Calculated properties

At the HSEsol level, LuAgS2 (space group #166) shows a volume per atom of 20.1 Å^3/atom. At the r2SCAN meta-GGA level, Ta3Co3C (space group Fd-3m) shows a volume per atom of 12.9 Å^3/atom. According to DFT-LDA, In2HfI6 (space group P21/c) has a volume per atom of 35.6 Å^3/atom. According to r2SCAN+U, Rb2Mn2O3(SeO4)2 (space group #146) has a total magnetic moment per atom of 0.00 μB/atom. At the the learned potential PET-OMATPES, at its own relaxed structure and not DFT's level, MnSbF8 (space group P-1) shows a MLIP-relaxed volume of 13.02 Å^3/atom, a MLIP formation energy (MLIP-relaxed structures) of -2.564 eV per atom and a ML-potential decomposition energy (negative if stable, all structures relaxed with the same potential) of 30 meV/atom. At the r2SCAN+U level, Rb2NiPdF6 (space group R-3m) shows a largest atomic magnetic moment of 1.72 μB, a μ_0M_s of 0.00 T and a FM stabilisation energy against the most favourable competing order of -294 meV per magnetic atom. According to r2SCAN+U, KNiO2 (space group #46) has a maximum altermagnetic spin splitting of 0.38 eV, a mean altermagnetic spin-splitting energy ⟨ΔE⟩ of 0.048 eV and an energy gain of the most stable altermagnetic configuration over the lowest non-altermagnetic one of 62.6 meV per magnetic atom. According to r2SCAN meta-GGA, LuV2B6 (space group #191) has a formation energy of -0.79 eV per atom.